Within r2SCAN+U, Li3NiFeSc3O8 (R-3m) is found to have a bulk modulus of 133 GPa.
Bi$_2$MnZr$_4$ (I4/mcm, tetragonal) was studied in r²SCAN, where its bulk modulus equals 77 GPa.
Within r2SCAN+rVV10, AgLiTe$_4$Y$_2$ (P$\bar{4}$, tetragonal) is found to have a bulk modulus of 46 GPa.
Sr5Cu2O8 (I4/mmm) was studied in r2SCAN+U, where its bulk modulus equals 106 GPa.
CaClNSr (P2$_1$/m, monoclinic) was studied in r2SCAN+rVV10, where its bulk modulus equals 60 GPa.
Ba3Mo2O8 (C2) was studied in r2SCAN+U, where its bulk modulus equals 58 GPa.
Within r²SCAN, ZnBeS2 (P41212) is found to have a bulk modulus of 80 GPa.
Bi$_{20}$Se$_3$ (R$\bar{3}$m, rhombohedral) was studied in r2SCAN+D4, where its bulk modulus equals 33 GPa.
LiNaS (Pnma, orthorhombic) was studied in r²SCAN, where its bulk modulus equals 40 GPa.
Within r²SCAN, BIrTa (Pnma, orthorhombic) is found to have a bulk modulus of 323 GPa.
ordered Ba$_{0.5}$Ca$_{0.5}$Sn (Pmmn, orthorhombic) was studied in r²SCAN, where its bulk modulus equals 33 GPa.
S$_7$Sc$_{37}$Si$_{30}$ (C2/m, monoclinic) was studied in r²SCAN, where its bulk modulus equals 85 GPa.
BaIrO$_3$ (P6$_3$cm, hexagonal) was studied in r²SCAN, where its bulk modulus equals 75 GPa.
Ge2Sb (Cmcm) was studied in r²SCAN, where its bulk modulus equals 25 GPa.
PdS$_2$ (P$\bar{1}$, triclinic) was studied in r2SCAN+rVV10, where its bulk modulus equals 46 GPa.
FH$_3$NO$_2$V (Pc, monoclinic) was studied in r2SCAN+D4, where its bulk modulus equals 33 GPa.
Within r2SCAN+rVV10, Ba$_4$Bi$_4$Ti (C2/c, monoclinic) is found to have a bulk modulus of 32 GPa.
delafossite AgLuO$_2$ (R$\bar{3}$m, rhombohedral) was studied in r²SCAN, where its bulk modulus equals 123 GPa.
Within r2SCAN+rVV10, GeSi$_8$ (P2$_1$/m, monoclinic) is found to have a bulk modulus of 91 GPa.
Rh$_5$Ru$_4$ (I4/mmm, tetragonal) was studied in r²SCAN, where its bulk modulus equals 303 GPa.
Within r²SCAN, La$_2$O$_5$Se$_2$Zr$_2$ (I4/mmm, tetragonal) is found to have a bulk modulus of 112 GPa.
SV (P6$_3$/mmc, hexagonal) was studied in r²SCAN, where its bulk modulus equals 97 GPa.
TcGa2Al (P42/mnm) was studied in r²SCAN, where its bulk modulus equals 112 GPa.
Within r²SCAN, GaOsSc$_2$ (Fm$\bar{3}$m, cubic) is found to have a bulk modulus of 134 GPa.
Nd$_4$O$_7$SSi$_2$Te$_2$ (I4$_1$/amd, tetragonal) was studied in r²SCAN, where its bulk modulus equals 104 GPa.
Within r²SCAN, Hf$_6$NZr$_3$ (Cmc2$_1$, orthorhombic) is found to have a bulk modulus of 117 GPa.
Within r²SCAN, Al$_2$MoTi$_3$ (P$\bar{3}$m1, trigonal) is found to have a bulk modulus of 146 GPa.
Within r²SCAN, CaPb3 (Pm-3m) is found to have a bulk modulus of 42 GPa.
Within r2SCAN+U, Cu$_2$O$_4$Po (I4$_1$/a, tetragonal) is found to have a bulk modulus of 179 GPa.
Co$_{16}$Lu$_{15}$Ni$_{17}$ (F$\bar{4}$3m, cubic) was studied in r²SCAN, where its bulk modulus equals 134 GPa.
NbPd$_2$Pt (I4/mmm, tetragonal) was studied in r²SCAN, where its bulk modulus equals 234 GPa.
As$_2$H$_4$Mn$_3$O$_8$ (P$\bar{3}$, trigonal) was studied in r2SCAN+U+rVV10, where its bulk modulus equals 40 GPa.